crystal & system & method & remark & result \\
\hline
a shorted capacitor of polar (Pca21) Hf0.5Zr0.5O2 (001) between Mo(110) electrodes & 8 cation planes thick, ordered alloy, bcc Mo strained to fit the film, abrupt single-domain model, polarization counted from cubic fluorite, with Pt in place of the metal of the electrode's first plane at its top interface, polarized away from the top interface, planes counted from the interface that the polarization points away from & r²SCAN+rVV10 & not checked against measurements; an electrode reconstructed & Bader charge averaged over the cations in cation plane 7 2.66 e; Bader charge averaged over the cations in cation plane 8 2.29 e \\
wurtzite Al0.75Y0.25N(0001) sandwiched between short-circuited Zr(0001) electrodes & d = 8 cation planes, chain-ordered alloy, hcp Zr electrode strained to the film, single polar domain, plane numbering starting from the interface P points away from & r²SCAN+rVV10 & not checked against measurements; an interface reacted & Bader charge averaged over the cations in cation plane 7 2.28 e; Bader charge averaged over the cations in cation plane 8 1.49 e \\
a shorted capacitor of polar (Pca21) Hf0.5Zr0.5O2 (001) between CoAl(110) electrodes & 8 cation planes thick, ordered alloy, CsCl-type CoAl strained to fit the film, abrupt single-domain model, polarization counted from cubic fluorite, polarized from bottom to top, with one O vacancy in the outermost layer at the bottom interface, one per 79 Å², neutral cell, planes counted from the interface that the polarization points away from & r²SCAN+rVV10 & not checked against measurements; the electrode is strained by up to 6.9% & Bader charge averaged over the cations in cation plane 7 2.67 e; Bader charge averaged over the cations in cation plane 8 2.38 e \\
wurtzite-phase Al0.86B0.14N(0001) layer between two rhodium (111) contacts held at the same potential & 8 cation layers thick, ordered alloy with zigzag minority-cation chains, fcc Rh strained to match the film, abrupt interfaces, single domain, layers numbered from the interface the polarization points away from & r²SCAN+rVV10 & not checked against measurements & Bader charge averaged over the cations in cation plane 7 2.36 e; Bader charge averaged over the cations in cation plane 8 2.28 e \\
a shorted capacitor of wurtzite AlN (0001) between O-ended RuO2(101) electrodes & 8 cation planes thick, rutile RuO2 strained to fit the film, single domain, polarized from bottom to top, with one N moved from the film's outermost layer into the electrode at the top interface, one per 50 Å², neutral cell, planes counted from the interface that the polarization points away from & r²SCAN+rVV10 & not checked against measurements; an electrode reconstructed & Bader charge averaged over the cations in cation plane 7 2.27 e; Bader charge averaged over the cations in cation plane 8 2.22 e \\
wurtzite-phase AlN(0001) layer between two aluminum (111) contacts held at the same potential & 8 cation planes thick, fcc Al strained to fit the film, abrupt single-domain model, polarized from bottom to top, with one N vacancy in the layer of cation plane 3 from the bottom, one per 58 Å², neutral cell, planes counted from the interface that the polarization points away from & r²SCAN+rVV10 & not checked against measurements; an electrode reconstructed & Bader charge averaged over the cations in cation plane 7 2.40 e; Bader charge averaged over the cations in cation plane 8 2.10 e \\
short-circuited TiB2(0001)/Hf0.5Zr0.5O2(001)/TiB2(0001) capacitor with a polar Pca2_1 film and Ti-terminated electrodes & 8 cation planes thick, ordered alloy, AlB2-type TiB2 strained to fit the film, abrupt single-domain model, polarization counted from cubic fluorite, polarized from bottom to top, with one O moved from the film's outermost layer into the electrode at the bottom interface, one per 79 Å², neutral cell, planes counted from the interface that the polarization points away from & r²SCAN+rVV10 & not checked against measurements & Bader charge averaged over the cations in cation plane 7 2.62 e; Bader charge averaged over the cations in cation plane 8 1.88 e \\
shorted wurtzite-Al0.67Sc0.33N (0001) capacitor with W(110) as the lower and Al(111) as the upper electrode & 8 cation planes thick, ordered alloy with zigzag chains of the rarer cation, bcc W and fcc Al strained to fit the film, abrupt single-domain model, polarized away from the top interface, planes counted from the interface that the polarization points away from & r²SCAN+rVV10 & not checked against measurements; an electrode reconstructed & Bader charge averaged over the cations in cation plane 7 2.22 e; Bader charge averaged over the cations in cation plane 8 2.08 e \\
wurtzite-phase Al0.67Sc0.33N(0001) layer between two molybdenum (110) contacts held at the same potential & 8 cation planes thick, ordered alloy with zigzag chains of the rarer cation, bcc Mo strained to fit the film, abrupt single-domain model, with 1/3 N added for each outermost cation at its top interface, polarized toward the top interface, planes counted from the interface that the polarization points away from & r²SCAN+rVV10 & not checked against measurements & Bader charge averaged over the cations in cation plane 7 2.23 e; Bader charge averaged over the cations in cation plane 8 2.12 e \\
tetragonal P4mm PbTiO3 (001) grown on a SrO-terminated SrRuO3(001) bottom electrode and capped with a Pt(001) top electrode, in short circuit & 17 cation planes thick, ending in TiO2, cubic perovskite SrRuO3 and fcc Pt strained to fit the film, abrupt single-domain model, polarized away from the top interface, reached by spontaneous reversal from the opposite polarity, planes counted from the interface that the polarization points away from & r²SCAN+rVV10 & not checked against measurements & Bader charge averaged over the cations in cation plane 7 2.30 e; Bader charge averaged over the cations in cation plane 8 1.43 e; Bader charge averaged over the cations in cation plane 9 2.30 e; Bader charge averaged over the cations in cation plane 10 1.43 e; Bader charge averaged over the cations in cation plane 11 2.30 e; Bader charge averaged over the cations in cation plane 12 1.43 e \\
ferroelectric Pca2_1 Hf0.5Zr0.5O2(001) film sandwiched between W(110) electrodes under short-circuit conditions & 8 cation planes thick, ordered alloy, bcc W strained to fit the film, abrupt single-domain model, polarization counted from cubic fluorite, with Hf in place of all the outermost cations at its top interface, polarized toward the top interface, planes counted from the interface that the polarization points away from & r²SCAN+rVV10 & not checked against measurements & Bader charge averaged over the cations in cation plane 7 2.66 e; Bader charge averaged over the cations in cation plane 8 2.29 e \\
FE Hf0.5Zr0.5O2(001) (Pca2_1) between Si-terminated CoSi2(001) plates with no voltage across them & 8 cation planes thick, ordered alloy, fluorite-type CoSi2 strained to fit the film, abrupt single-domain model, polarization counted from cubic fluorite, with 1/2 F added for each outermost cation at its top interface, polarized toward the top interface, planes counted from the interface that the polarization points away from & r²SCAN+rVV10 & not checked against measurements; the electrode is strained by up to 5.1% & Bader charge averaged over the cations in cation plane 7 2.67 e; Bader charge averaged over the cations in cation plane 8 2.49 e \\
w-GaN(0001) capacitor with SrO-terminated SrNbO3(001) electrodes under short-circuit boundary conditions & 8 cation planes thick, cubic perovskite SrNbO3 strained to fit the film, abrupt single-domain model, planes counted from the interface that the polarization points away from & r²SCAN+rVV10 & not checked against measurements; an electrode reconstructed & Bader charge averaged over the cations in cation plane 7 1.60 e; Bader charge averaged over the cations in cation plane 8 1.09 e \\